Calculated properties

Calculations on rhombohedral SrSb$_{2}$SnO$_{6}$ [R3, rhombohedral] with PET-OMAD-S+D3(BJ) (machine-learned potential) (remark: doubtful: it relaxed to a cell whose proportions differ from the given one's by over 8%) yield an average volume per atom of 14.7 Å³/atom.
With DFT (PBEsol), we obtain for tetragonal Ca$_{3}$AgMg$_{2}$ [P4/mmm, tetragonal] a bulk resistivity at room temperature of 13.4 micro-ohm cm.
With AM05, we obtain for AgZnGe [F-43m] a D(E) averaged from about 0.2 eV below to about 0.2 eV above E$_{F}$ of 0.330 states/eV per atom and an average band velocity magnitude at E$_{F}$ of 10.83 10⁵ m/s.
Calculations on rhombohedral Ba$_{3}$TiS$_{4}$O [R3m, rhombohedral] with HSE06 hybrid DFT yield a calculated density of 3.766 g/cm^3, an average nearest-neighbor distance of 2.456 angstrom, an a-axis lattice constant of 9.393 angstrom, a c lattice constant of 10.46 angstrom and a mean first-shell distance ⟨R⟩ for the Ti site of 1.726 angstrom.
Calculations on hexagonal GaAg$_{3}$ [P-6m2, hexagonal] (on the lattice of AuAg3) with MS-PBEl (remark: doubtful) yield an average band velocity magnitude at E$_{F}$ of 11.43 10⁵ m/s.
Calculations on cubic VMo$_{3}$ [Fm-3m, cubic] with DFT-LDA yield a c$_{44}$ of 90.53 GPa, an isotropic Poisson ratio (VRH) of 0.318, a longitudinal wave velocity of the polycrystalline aggregate of 6.625 km s⁻¹, a polycrystalline transverse sound velocity of 3.420 km s⁻¹ and an elastic Debye temperature θ$_{D}$ of 467.8 K.
With r2SCAN meta-GGA, we obtain for tetragonal Ti$_{2}$V$_{2}$Ir [I4/mmm, tetragonal] an average volume per atom of 14.5 Å³/atom.
With OFR2, we obtain for trigonal Sn$_{5}$Ge$_{4}$Si$_{3}$ [P3m1, trigonal] a computed band gap E$_{g}$ of 0.00 eV.
Calculations on tetragonal InGa$_{2}$Al$_{2}$P$_{5}$ [I-4m2, tetragonal] with r2SCAN+D3(BJ)-ATM+SOC yield a formation energy per atom of -0.56 eV per atom.
Calculations on trigonal Ti$_{3}$CuAl$_{2}$ [P3m1, trigonal] with DFT (PBEsol) yield a c$_{33}$ of 221.5 GPa, a c$_{44}$ of 49.45 GPa, an orientationally averaged unscreened plasma frequency of 3.453 eV, an intraband plasma frequency ω$_{p}$ (E ∥ ab) of 4.089 eV, an ω$_{p}$ ∥ c of 1.526 eV and an orientation-averaged ρλ product of 11.29 10⁻¹⁶ Ω m².
Calculations on orthorhombic Cd$_{3}$HgSSeTe$_{2}$ [Amm2, orthorhombic] with Stillinger-Weber (force field) yield a polycrystalline transverse sound velocity of 1.882 km s⁻¹ and an elastic Debye temperature θ$_{D}$ of 201.7 K.
Calculations on rhombohedral NiPtO$_{3}$ [R-3, rhombohedral] with CHGNet 0.3.0 (machine-learned potential) yield an average volume per atom of 11.0 Å³/atom.
Calculations on rhombohedral thallium bismuth disulfide (TlBiS$_{2}$) [R-3m, rhombohedral] with WC yield a computed band gap E$_{g}$ of 0.38 eV. In experiments on it, the band gap is 0.4 eV.
Calculations on cubic Fr$_{2}$BaSrF$_{6}$ [Fm-3m, cubic] with PET-MAD-S 1.6 (machine-learned potential) yield an average volume per atom of 24.2 Å³/atom.
With DFT (PBEsol), we obtain for A15 Zr$_{3}$Hg an isotropic Poisson ratio (VRH) of 0.263, a longitudinal wave velocity of the polycrystalline aggregate of 4.671 km s⁻¹, a polycrystalline transverse sound velocity of 2.650 km s⁻¹ and an elastic Debye temperature θ$_{D}$ of 318.0 K.
With HSE06 hybrid DFT, we obtain for CdZn5S4Se2 [P3m1] (+3.38% shear strain between [11-20] and [1-100]) (remark: without LO-TO splitting) a highest phonon wavenumber at q = 0 (without LO–TO splitting) of 333 cm⁻¹.